Q: What does HSE06 on r2SCAN geometries give for niobium on the silicon sublattice at a threading edge dislocation with b = 1/3⟨11-20⟩ in silicon carbide [P63mc] (4H polytype, Burgers vector 1/3⟨11-20⟩, line along [0001], glide plane (1-100), lowest core structure found, one defect per 10.1 Å of line) (remark: not checked against measurements)?
A: The most stable charge state at the dislocation core with the Fermi level at mid-gap is 0.00 e, the most stable charge state in the bulk with the Fermi level at mid-gap is 1 e, the charge transition level ε(+1/0) at the dislocation core, relative to the bulk VBM is 1.18 eV, the charge transition level ε(0/-1) at the dislocation core, relative to the bulk VBM is 1.74 eV, the charge transition level ε(+1/0) in the bulk, relative to the VBM is 2.08 eV and the charge transition level ε(0/-1) in the bulk, relative to the VBM is 2.81 eV.

Task: estimate the harmonic transition-state theory on rev-vdW-DF2 result for the dissociation of adsorbed CH3OH into adsorbed CH2OH and H on Rh(211) with 1.7 preadsorbed Cp ligands per nm² (1.78 nm² cell) (remark: this method missed its lab check on clean surfaces' barriers; the search may have missed a lower arrangement of the layer).
Answer: base-10 logarithm of the forward reaction rate constant in s⁻¹ at 200 °C 8.3, base-10 logarithm of the forward reaction rate constant in s⁻¹ at 300 °C 8.9, base-10 logarithm of the forward reaction rate constant in s⁻¹ at 400 °C 9.4 and log10 kb (s⁻¹ per site, unit coverages) at 300 °C 4.9